Simulation summary

RPBE on r2SCAN+rVV10 geometries run on individual Nb atom on a free-standing 1H-MoTe2 membrane with a single-atom Mo vacancy (remark: not checked against measurements; a trap on the path costs more to leave; leaving the opening costs more) finished: penetration barrier through the sheet from the landing site = 0.43 eV
HSE06+rVV10 on r2SCAN+rVV10 geometries run on one Sc atom on suspended single-layer 1H-MoSe2 with two vertically aligned Se vacancies, one per face (remark: not checked against measurements; leaving the opening costs more) finished: penetration barrier through the sheet from the landing site = 1.64 eV
r2SCAN+rVV10 run on one C atom on suspended 1H-MoS2 monolayer with a closest-spaced top–bottom pair of S vacancies (remark: r2SCAN+rVV10 missed the one such barrier measured; only between two bound sites, not for getting free) finished: penetration barrier through the sheet from the landing site = 0.45 eV
r2SCAN+rVV10 run on one N atom on free-standing graphene with a V2 defect (remark: r2SCAN+rVV10 missed the one such barrier measured; the atom falls into the opening, which then holds it; a hop in from further out wasn't calculated; leaving the opening costs more) finished: penetration barrier through the sheet from the landing site = 0.00 eV
rev-vdW-DF2 on r2SCAN+rVV10 geometries run on one H atom on free-standing monolayer h-BN with a four-atom hole (one N and its three neighbours) whose 6 rim atoms each carry one H (remark: r2SCAN+rVV10 missed the one such barrier measured; changing places with one of the sheet's atoms may be far easier; partly strain, at r2SCAN+rVV10's lattice constant) finished: penetration barrier through the sheet from the landing site = 0.14 eV, E(TS) − E(sheet) − E(free atom) for passage through the sheet = 0.04 eV, saddle-point energy for passage through the sheet, referenced to ½ H2 = 2.46 eV, energy relative to an adatom on the pristine sheet, at the transition state for passing through = 0.11 eV
RPBE on r2SCAN+rVV10 geometries run on one scandium atom on an unsupported 1T-phase HfS2 monolayer with one sulfur vacancy on the upper side (remark: not checked against measurements; may not be converged) finished: through-sheet diffusion barrier from above, starting at the landing site = 2.21 eV, through-sheet diffusion barrier from below, starting at the landing site = 2.30 eV
rev-vdW-DF2 on r2SCAN+rVV10 geometries run on one Pb atom on free-standing monolayer 1T-PtSe2 with one Se vacancy in the upper face (remark: not checked against measurements; may not be converged; assumes that the spin changes freely) finished: through-sheet diffusion barrier from above, starting at the landing site = 2.64 eV, through-sheet diffusion barrier from below, starting at the landing site = 1.77 eV
rev-vdW-DF2 on r2SCAN+rVV10 geometries run on one Mg atom on suspended single-layer 1H-MoTe2 with two vertically aligned Te vacancies, one per face (remark: not checked against measurements; may not be converged; assumes that the spin changes freely; leaving the opening costs more) finished: penetration barrier through the sheet from the landing site = 0.94 eV
r2SCAN+rVV10 run on lone V atom on a free-standing 1H-MoS2 sheet, one layer thick, with Nb substituting for one Mo (remark: not checked against measurements; assumes that the spin changes freely) finished: penetration barrier through the sheet from the landing site = 3.79 eV
r2SCAN+rVV10 run on In on free-standing pristine 1L 1H-MoS2 under +4% biaxial strain (tensile) (remark: not checked against measurements) finished: penetration barrier through the sheet from the landing site = 4.56 eV
r2SCAN+rVV10 run on one Br atom on free-standing graphene with a V2 defect (remark: r2SCAN+rVV10 missed the one such barrier measured; bonds of the sheet break open; the atom probably desorbs more easily than it passes) finished: penetration barrier through the sheet from the landing site = 1.85 eV
rev-vdW-DF2 run on lone rhenium adatom on suspended monolayer 1H-TaS2 with one oxygen dopant replacing an S atom of the upper face (remark: not checked against measurements) finished: through-sheet diffusion barrier from above, starting at the landing site = 3.05 eV, through-sheet diffusion barrier from below, starting at the landing site = 3.56 eV